Simulation summary

Ba2MgMoO6 (Fm-3m) by DFT (r2SCAN) -> volume per atom 13.3 Å³/atom